At the HSE level, LiCu2BiS4 in I-42m (+0.75% biaxial strain in the (001) plane) (remark: doubtful) shows a calculated energy gap of 0.25 eV.